## monoclinic InNbO4 (indium niobate) [P2/c], Te at the In position, 1 out of 4
r2SCAN meta-GGA results
net spin moment of the cell: 1 μB
largest spin moment on one atom: 0.182 μB

## rhombohedral Rb3ScBr6 [R-3], Se at the Br position, 1 out of 18
r2SCAN meta-GGA results
net spin moment of the cell: 1 μB
largest spin moment on one atom: 0.490 μB

## rhombohedral Sr3Bi2S4Te2 [R-3m], Cs at the Sr position (site 2 of 2), 1 out of 9
rVV10 results
remark: doubtful: it relaxed to a cell whose proportions differ from the given one's by over 8%
net spin moment of the cell: 0.556 μB
largest spin moment on one atom: 0.166 μB

## YBiO2I2, Te at the I position (next to 1 Bi, 4 I, 4 O and 4 Y) in a sheet, 1 out of 8
HISS results
remark: doubtful
net spin moment of the cell: 1 μB
largest spin moment on one atom: 0.653 μB

## rhombohedral BiFeO3 [R3c], Ag substituting for Fe, 1 in 8
r2SCAN+rVV10 results
net spin moment of the cell: 3 μB
largest spin moment on one atom: 3.878 μB

## cubic barium disilicide, Re at the Si position, 1 out of 16
DFT (PBEsol) results
remark: doubtful: the moment doesn't fit the electron count, so bands are partly filled on this k-mesh
net spin moment of the cell: 0.524 μB
largest spin moment on one atom: 0.141 μB

## KAs4O6Br [P6/mmm], neutral Br interstitial, 36-atom cell
DFT (PBEsol) results
net spin moment of the cell: 1 μB
largest spin moment on one atom: 0.373 μB

## tetragonal Mn2FeInN [P4/mmm], neutral In vacancy defect, 30 atoms per supercell
HSE03 results
net spin moment of the cell: 60.67 μB
largest spin moment on one atom: 3.719 μB

## gamma-InSe [R3m], Ni substituting for In (site 2 of 2), 1 in 14
PBEsol+SOC results
remark: doubtful
net spin moment of the cell: 0.989 μB

## trigonal InGaSe2 [P3m1], Br at the Se position (site 4 of 4), 1 out of 16
DFT-LDA results
remark: doubtful: the moment doesn't fit the electron count, so bands are partly filled on this k-mesh
net spin moment of the cell: 0.555 μB
largest spin moment on one atom: 0.031 μB

## CuC4N2H4Cl2, Hg at the Cu position in a sheet, 1 out of 4
r2SCAN meta-GGA results
remark: doubtful: two programs disagree under PBEsol
net spin moment of the cell: 3 μB
largest spin moment on one atom: 0.620 μB

## hexagonal TaV3Te8 [P-6m2], As at the Te position (site 4 of 4), 1 out of 24
HISS results
remark: doubtful: the cells may be in different spin or electronic states, so their differences needn't come from the stated change
net spin moment of the cell: 13.61 μB
largest spin moment on one atom: 1.995 μB